Simulation summary

formula	space group	case	method	result
monoclinic AgMo6Te6	C2/m	(001) surface plane, top layer a half layer of Ag, then Te	r²SCAN+rVV10	vertical relaxation of surface silver (negative towards the centre of the slab) -0.47 angstrom
tetragonal Ag2HgSe4Si	I-42m	(001) surface plane, top layer a half layer of Ag, then 2 Se	r²SCAN+rVV10	vertical relaxation of surface silver (negative towards the centre of the slab) -1.30 angstrom
rhombohedral FeRh4Si2	R-3m	(01-12) surface plane, top layer a half layer of Fe, then 2 Rh	DFT-r2SCAN	vertical relaxation of surface iron (negative towards the centre of the slab) 0.04 angstrom
monoclinic C14H14Cl2N4Zn	P21	(100) surface plane, top layer H (out of CH2), then H (out of NH), H, a half layer of C, C, N (out of NH), Cl, CH (out of CH2) and CH3	r²SCAN+rVV10	vertical relaxation of surface hydrogen (negative towards the centre of the slab) 0.07 angstrom
tetragonal Al2SbY5	I4/mcm	(001) surface plane, top layer a half layer of Sb, then 2 Y	DFT-r2SCAN	vertical relaxation of surface antimony (negative towards the centre of the slab) -0.27 angstrom
monoclinic La6P2STe3	C2/m	(100) surface plane, top layer La, then PTe, La, La and TeS	r²SCAN+rVV10	vertical relaxation of surface lanthanum (negative towards the centre of the slab) -0.19 angstrom
orthorhombic BNbRu	Pmma	(001) surface plane, top layer B, then 2 Ru	DFT-r2SCAN	vertical relaxation of surface boron (negative towards the centre of the slab) -0.28 angstrom
orthorhombic H8KN3	C2221	(100) surface plane, top layer a half layer of K, then 2 H	r²SCAN+rVV10	vertical relaxation of surface potassium (negative towards the centre of the slab) -0.30 angstrom
U4Tc7Ge6	Im-3m	(100) surface, ending in half a plane of U4Tc2 over Ge	DFT-r2SCAN	vertical relaxation of surface uranium (negative towards the centre of the slab) -0.29 angstrom; vertical relaxation of surface technetium (negative towards the centre of the slab) -0.09 angstrom
monoclinic C16H6O8Zn2	C2/c	(001) surface plane, top layer 2 H, then Zn	r²SCAN+rVV10	vertical relaxation of surface hydrogen (negative towards the centre of the slab) 0.06 angstrom
tetragonal Cu2GdSn2	P4/nmm	(100) surface plane, top layer Cu2GdSn2, then Cu2GdSn2	DFT-r2SCAN	vertical relaxation of surface gadolinium (negative towards the centre of the slab) -0.29 angstrom; vertical relaxation of surface copper (negative towards the centre of the slab) -0.11 angstrom; vertical relaxation of surface tin (negative towards the centre of the slab) 0.25 angstrom
cotunnite-type strontium hydride	-	(001) surface plane, top layer H, then Sr	DFT-r2SCAN	vertical relaxation of surface hydrogen (negative towards the centre of the slab) -0.22 angstrom
monoclinic Mn2N6Sr5	C2/c	(11-1) surface plane, top layer Sr (out of SrN), then N (out of SrN) and Sr	DFT-r2SCAN	vertical relaxation of surface strontium (negative towards the centre of the slab) 0.07 angstrom
monoclinic F6MgNb	C2/m	(11-1) surface plane, top layer a half layer of F, then F	DFT-r2SCAN	vertical relaxation of surface fluorine (negative towards the centre of the slab) 0.01 angstrom
YPdGa	Pnma	(101) surface, ending in YPd over Y	DFT-r2SCAN	vertical relaxation of surface palladium (negative towards the centre of the slab) -0.34 angstrom; vertical relaxation of surface yttrium (negative towards the centre of the slab) -0.14 angstrom
HoIn3	Pm-3m	(111) surface, ending in HoIn3 over HoIn3	DFT-r2SCAN	vertical relaxation of surface holmium (negative towards the centre of the slab) -0.13 angstrom; vertical relaxation of surface indium (negative towards the centre of the slab) 0.22 angstrom
monoclinic Ba2O7Si2Zn	C2/c	(001) surface plane, top layer a half layer of ZnO, then O	DFT-r2SCAN	vertical relaxation of surface oxygen (negative towards the centre of the slab) -0.61 angstrom; vertical relaxation of surface zinc (negative towards the centre of the slab) -0.48 angstrom
8H-ZnS	P63mc	(21-30) surface, ending in ZnS (out of Zn3S3) over Zn2S2 (out of Zn3S3) and Zn2S2	DFT-r2SCAN	vertical relaxation of surface zinc (negative towards the centre of the slab) -0.52 angstrom; vertical relaxation of surface sulfur (negative towards the centre of the slab) 0.09 angstrom
tetragonal O6Rh2W	P42/mnm	(110) surface plane, top layer 3 O, then Rh4W2O6	DFT-r2SCAN	vertical relaxation of surface oxygen (negative towards the centre of the slab) -0.01 angstrom
monoclinic As2Ba2Pd	C2/m	(20-1) surface plane, top layer As, then Ba	r²SCAN+rVV10	vertical relaxation of surface arsenic (negative towards the centre of the slab) -0.15 angstrom
beta-Nb2C	P-31m	(10-11) surface, ending in Nb over Nb and C	DFT-r2SCAN	vertical relaxation of surface niobium (negative towards the centre of the slab) -0.21 angstrom
rhombohedral Al9LaMg2	R-3m	(0001) surface plane, top layer a half layer of Al, then Mg	DFT-r2SCAN	vertical relaxation of surface aluminum (negative towards the centre of the slab) -0.01 angstrom
NP-LaPtSn	-	(100) surface plane, top layer La, then Sn	DFT-r2SCAN	vertical relaxation of surface lanthanum (negative towards the centre of the slab) -0.34 angstrom
PtVO4	I41md	(110) surface, ending in 2 O over PtV	DFT-r2SCAN	vertical relaxation of surface oxygen (negative towards the centre of the slab) 0.06 angstrom